DFT results

ScTiFe4 (space group F-43m); r2SCAN; fractional change in magnetic moment per fractional change in volume 0.98; bulk modulus (K) 133 GPa
VRhPd (space group Cmcm); r2SCAN; fractional change in magnetic moment per fractional change in volume 6.17; bulk modulus (K) 216 GPa
Y(CO3)2 (space group I-42d); r2SCAN; fractional change in magnetic moment per fractional change in volume 0.11; bulk modulus (K) 92.0 GPa
Pt2O2F3 (space group C2/c); r2SCAN; fractional change in magnetic moment per fractional change in volume 0.38; bulk modulus (K) 118 GPa
La2Fe2I (space group P63/mmc); r²SCAN+rVV10; fractional change in magnetic moment per fractional change in volume 1.08; bulk modulus (K) 50.0 GPa
TaNiIrGa (space group I-4m2); r2SCAN; fractional change in magnetic moment per fractional change in volume 0.58; bulk modulus (K) 234 GPa
GdRu2Ge2 (space group I4/mmm); r2SCAN; fractional change in magnetic moment per fractional change in volume 0.02; bulk modulus (K) 142 GPa
Sr3Cu2RuO9 (space group P-3m1); r2SCAN; fractional change in magnetic moment per fractional change in volume -0.34; bulk modulus (K) 155 GPa
MnTaTe4 (space group P-3m1); r²SCAN+rVV10; fractional change in magnetic moment per fractional change in volume 0.43; bulk modulus (K) 27.0 GPa
NbVFe2Sb2 (space group Pm); r2SCAN; fractional change in magnetic moment per fractional change in volume 12.2; bulk modulus (K) 123 GPa
VMnNi2 (space group I4/mmm); r2SCAN; fractional change in magnetic moment per fractional change in volume 1.27; bulk modulus (K) 168 GPa
Ba6CuIn2N (space group C2/m); r2SCAN; fractional change in magnetic moment per fractional change in volume 1.76; bulk modulus (K) 22.8 GPa
BiNiTeO6 (space group P-31c); r²SCAN+U; fractional change in magnetic moment per fractional change in volume -0.87; bulk modulus (K) 132 GPa
La5Zn2Al (space group I4/mcm); r2SCAN; fractional change in magnetic moment per fractional change in volume 11.9; bulk modulus (K) 32.9 GPa
Pr5GeSi2 (space group I4/mcm); r2SCAN (remark: 4f moments left out); fractional change in magnetic moment per fractional change in volume 0.99; bulk modulus (K) 55.3 GPa
CoPd3 (space group I4/mmm); r2SCAN; fractional change in magnetic moment per fractional change in volume -0.18; bulk modulus (K) 175 GPa